Calculated properties

wurtzite GaN doped with 16.7% Lu on the cation sites, (0001) thin film, in-plane biaxial strain -1%, one Ga40Lu8N48 quasirandom supercell, homogeneous ferroelectric switching along the path through the planar h-BN-like configuration; DFT-r2SCAN (remark: the same calculation in r2SCAN+rVV10 missed its lab check; real films switch at far lower fields); forward-switching intrinsic Ec, from the steepest gradient of the energy–polarization path 39.0 MV/cm; intrinsic coercive field from the maximum slope of the switching path, backward 39.3 MV/cm
bare Ru(0001) versus hydroxylated monoclinic ZrO2(-111), with 4.5 bridging OH per nm², initial uptake of bis(cyclopentadienyl)ruthenium with no inhibitor, precursor pressure at the surface 10 Pa; transition-state theory on r²SCAN+rVV10 (no better than guessing on published processes) (remark: this method missed its lab check on sticking probabilities; first steps on ideal surfaces, not a film's selectivity; this approach missed its lab check on selectivity; uptake on Ru(0001) may be too high; uptake on ZrO2 may be too high); orders of magnitude by which uptake on Ru(0001) is faster than on ZrO2 at 150 °C 18.5; orders of magnitude by which uptake on Ru(0001) is faster than on ZrO2 at 250 °C 15.8; orders of magnitude by which uptake on Ru(0001) is faster than on ZrO2 at 350 °C 14.0